DFT results

| Compound | Space group | Method | Result |
|---|---|---|---|
| Ni2GeSi | Pmc2_1 | PET-OMat-S (machine-learned potential) | modulus of rigidity (Hill average) 56.07 GPa; polycrystalline Young's modulus (Hill) 149.3 GPa |
| Cu2InAl3 | Fmm2 | PET-OMat-S (machine-learned potential) | modulus of rigidity (Hill average) 21.43 GPa; polycrystalline Young's modulus (Hill) 59.16 GPa; Poisson's ratio (Voigt–Reuss–Hill average) 0.381; longitudinal sound velocity v_l (polycrystalline) 4.488 km s⁻¹; aggregate shear-wave velocity V_S 1.970 km s⁻¹; Debye temperature derived from elastic moduli 261.8 K |
| Ga2AlPAs2 | Cm | SevenNet-l3i5 (machine-learned potential) | modulus of rigidity (Hill average) 32.96 GPa; polycrystalline Young's modulus (Hill) 84.95 GPa; Poisson's ratio (Voigt–Reuss–Hill average) 0.289; empirical-model Hv 4.978 GPa; longitudinal sound velocity v_l (polycrystalline) 5.109 km s⁻¹; aggregate shear-wave velocity V_S 2.785 km s⁻¹ |
| Zn2HfGeO6 | R3 | DFT-PBEsol | modulus of rigidity (Hill average) 94.95 GPa; polycrystalline Young's modulus (Hill) 247.9 GPa; highest Γ-point phonon frequency of the simulation cell 750.9 cm⁻¹; enthalpy of mixing ΔH_mix from the R3c end members ZnHfO3 and ZnGeO3 -7.609 meV/atom; Poisson's ratio (Voigt–Reuss–Hill average) 0.305; longitudinal sound velocity v_l (polycrystalline) 6.689 km s⁻¹ |
| Fe2AlGaF10 | C2/m | SevenNet-0 (machine-learned potential) | modulus of rigidity (Hill average) 36.28 GPa; polycrystalline Young's modulus (Hill) 95.87 GPa; highest Γ-point phonon frequency of the simulation cell 616.0 cm⁻¹; enthalpy of mixing ΔH_mix from the Immm end members FeAlF5 and FeGaF5 0.940 meV/atom; Poisson's ratio (Voigt–Reuss–Hill average) 0.321; longitudinal sound velocity v_l (polycrystalline) 6.113 km s⁻¹ |
| GaAl4As5 | Imm2 | PET-OMat-S+D3(BJ) (machine-learned potential) | modulus of rigidity (Hill average) 39.75 GPa; polycrystalline Young's modulus (Hill) 100.7 GPa; Poisson's ratio (Voigt–Reuss–Hill average) 0.267; empirical-model Hv 6.003 GPa; longitudinal sound velocity v_l (polycrystalline) 5.574 km s⁻¹; aggregate shear-wave velocity V_S 3.144 km s⁻¹ |
| CdO | Fm-3m | DFT-PBEsol | modulus of rigidity (Hill average) 49.02 GPa; polycrystalline Young's modulus (Hill) 132.3 GPa; elastic modulus C11 217.2 GPa; elastic modulus C12 110.6 GPa; elastic modulus C44 46.37 GPa; Poisson's ratio (Voigt–Reuss–Hill average) 0.349 |
| NaLaCd4P4 | P2/m | SevenNet-0 (machine-learned potential) | modulus of rigidity (Hill average) 22.61 GPa; polycrystalline Young's modulus (Hill) 59.56 GPa |
| Ga3PAsSb | P3m1 | MACE-MPA-0 (machine-learned potential) | modulus of rigidity (Hill average) 29.79 GPa; polycrystalline Young's modulus (Hill) 76.33 GPa; elastic modulus C11 98.83 GPa; elastic modulus C12 35.26 GPa; elastic modulus C13 33.62 GPa; elastic modulus C33 122.3 GPa |
| GeSiO4 | C222_1 | DFT (LDA) | modulus of rigidity (Hill average) 29.60 GPa; polycrystalline Young's modulus (Hill) 60.80 GPa |
| CuGaW2O8 | P2 | DFT-PBEsol | modulus of rigidity (Hill average) 65.30 GPa; polycrystalline Young's modulus (Hill) 174.1 GPa; Poisson's ratio (Voigt–Reuss–Hill average) 0.333 |
| CsVF4 | P-62m | PET-OMat-S (machine-learned potential) | modulus of rigidity (Hill average) 15.13 GPa; polycrystalline Young's modulus (Hill) 38.34 GPa; elastic modulus C11 39.74 GPa; elastic modulus C12 14.34 GPa; elastic modulus C13 10.64 GPa; elastic modulus C33 118.7 GPa |